First-principles data

r²SCAN+rVV10 gives initially unpassivated copper (110) surface with sulfur adsorbed to an areal density of 5.6 atoms/nm² (A = 0.72 nm² per surface cell) (remark: from a provisional projection) a mean S-Cu ICOHP (added S bonded to 5 Cu) of -1.57 eV and a mean S-Cu bond order ICOBI (added S bonded to 5 Cu) of 0.24.